compound; symmetry; system; functional; remark; result
Sr2In4O7N; P1; close pair; r2SCAN; -; "calculated max. energy gap near EF 0.978 eV; calculated gap between the highest occupied and lowest unoccupied levels 0.490 eV"
Ca3Ir2B; C2/c; neutral Ca-on-Ir antisite, 24-atom cell; LDA; -; near-Fermi-level density of states (DOS, window half-width ≈ 0.4 eV) 0.503 states/eV per atom
RbTlS; C2/m; -; PBEsol; -; minimum interatomic distance 2.818 Å
Ba2TiSnO6; Pmm2; phosphorus at the oxygen position (site 1 of 5), 1/24 substitution; LC-ωPBE; -; "calculated max. energy gap near EF 6.628 eV; calculated gap between the highest occupied and lowest unoccupied levels 6.628 eV; total magnetization of the cell 1 Bohr magnetons; largest single-site spin moment (m_max) 0.484 Bohr magnetons"
(0 1 0)-oriented Mg2CuNiGe2 surface; Ibam; film thickness 12.3 Å; OFR2; -; near-Fermi-level density of states (DOS, window half-width ≈ 0.2 eV) 0.554 states/eV per atom
Sc4Ir7Ge6; Im-3m; tungsten at the scandium position, 1/8 substitution; SevenNet-0 (machine-learned potential); -; substitutional energy 2.48 eV
Rb2PtC6N6; P-31m; -; SevenNet-l3i5+D3(BJ) (machine-learned potential); -; E_f -0.04 eV per atom
InGaAsSb; P-4m2; Se substituting for As (next to 4 Ga), 1 in 8; r²SCAN+D3(BJ)-ATM; doubtful; substitutional energy 0.05 eV
Cs2AuBi; Cmcm; Sb substituting for Bi, 1 in 8; B1WC; -; "calculated max. energy gap near EF 1.645 eV; calculated gap between the highest occupied and lowest unoccupied levels 1.645 eV"
Ti2MoPd; P4/mmm; -; PBEsol; -; near-Fermi-level density of states (DOS, window half-width ≈ 0.4 eV) 0.746 states/eV per atom
(1 0 0)-oriented Cu8Se surface; I4/mmm; film thickness 11.7 Å; HSE06; doubtful: the cells may differ in a second way, such as a distortion that only some of them made, so their differences needn't come from the stated change; workfunction 4.96 eV
(0 1 0)-oriented FeTi2Si2 surface; C2/m; film thickness 5.6 Å; PBEsol; -; total magnetic moment per atom 0.37 Bohr magnetons per atom
Zr3In; P6_3/mmc; -; r2SCAN; -; "a 6.309 Å; unit-cell parameter c 10.37 Å"
(1 0 1)-oriented Hf2Co2Au surface; P4/mbm; film thickness 10.2 Å; PBEsol; -; surface formation energy 2.15 J m⁻²
RaMnTeO6; P312; -; PBEsol+U; -; largest single-site spin moment (m_max) 3.058 Bohr magnetons
(0 1 0)-oriented TaRu6Ga5 surface; Cmmm; film thickness 12.8 Å; PET-MAD-S 1.6 (machine-learned potential); -; surface formation energy 1.93 J m⁻²
(1 0 0)-oriented CaLa2Ni2 surface; Cmmm; film thickness 4.1 Å; r2SCAN; -; "average nearest-neighbor distance 2.644 Å; distance between the top and bottom atomic planes of the slab 3.310 Å; minimum interatomic distance 2.411 Å"
Hg6SSe5; P1; bromine at the selenium position (site 5 of 5), 1/10 substitution; r²SCAN+SOC; doubtful: it includes the strain energy of another functional's geometry; substitutional energy -0.11 eV
Cd2HgZn3Se6; P3m1; antimony at the cadmium position (site 2 of 2), 12.5% Sb doping; HSE06; doubtful; "total magnetization of the cell 0.500 Bohr magnetons; largest single-site spin moment (m_max) 0.217 Bohr magnetons"
(1 0 0)-oriented ordered Cd0.2Zn0.8S surface; Imm2; film thickness 7.7 Å; HISS; -; IP 7.12 eV
KTaO3; R-3; (11-20) surface, 8.1 Å film; HSE06; -; IP 7.46 eV
nickel trialuminide (NiAl3); Pnma; cadmium at the aluminum position (3-fold site), 1/24 substitution; LDA; doubtful: it includes the strain energy of another functional's geometry; substitutional energy 0.94 eV
WMo4S4Se6; -; Br substituting for Se (site 1 of 6) in a sheet, 1 in 12; r2SCAN; doubtful; substitutional energy 1.22 eV
(0 0 1)-oriented YAgSnTe3 surface; P2_1/m; film thickness 9.4 Å; HSE06; -; calculated band-gap energy 1.60 eV